orthorhombic K2CdGe (Cmcm, no. 63), P = 3 GPa by hybrid DFT (HSE06) → largest K–ligand distance in the first coordination shell 4.258 Å, ΔV/V -12.67 %
orthorhombic ZnCoO2 (Pmmm, no. 47) by DFT (PBEsol) → crystal density 6.932 g/cm3, average distance from each atom to its closest neighbor 2.090 Å, a 2.886 Å, b-axis lattice constant 3.024 Å, c 4.291 Å, average nearest-neighbor distance at the 6-coordinate Co site 2.108 Å